| Formula | Symmetry | System | Method | Remark | Result |
|---|---|---|---|---|---|
| rutile TiO2 | - | nickel substitutional on titanium, net spin 1 μB at charge +1 and 0 μB at charge 0 | HISS | one charge is never the lowest (negative U); the spin is unsure; the same atoms are lower as another defect; a lower electronic state was found; depends on the cell's size; the host also self-traps holes; such values missed their lab check | vertical photoionisation energy for hole release from charge state +1 2.05 eV |
| ordered Hf0.5Zr0.5O2 | Pc | rhodium substitutional on hafnium, net spin 0 μB at charge -3 and 1 μB at charge -4, in a metastable form at charge -3 | HISS | it has rearranged away from the named sites; a lower electronic state was found; one charge is never the lowest (negative U); such values missed their lab check | vertical photoionization energy for electron emission from charge state -4 2.60 eV |
| monoclinic Ga2O3 | - | interstitial oxygen, net spin 1 μB at charge -1 and 0 μB at charge -2, in a metastable form at charge -2 | r2SCAN meta-GGA | one charge is never the lowest (negative U); a lower electronic state was found; such energies were too low in their lab check | vertical photoionization energy for electron emission from charge state -2 2.35 eV |
| c-BN | - | titanium substitutional on boron, net spin 1 μB at charge 0 and 2 μB at charge -1 | HSE06 hybrid DFT | such energies were too low in their lab check | vertical photoionization energy for electron emission from charge state -1 0.84 eV; vertical luminescence energy for valence-band hole capture, initial defect charge -1 4.95 eV |